Computed values

[r2SCAN+U] Mn3O2F4 (P-1): net moment = 1.44 μB/atom
[r²SCAN] Ti8MoSb2 (Immm): net moment = 0.00 μB/atom
[r2SCAN+U] YMg30VO32 (P4/mmm): net moment = 0.05 μB/atom
[r2SCAN+U] CrTa2O5N (Cm): net moment = 0.00 μB/atom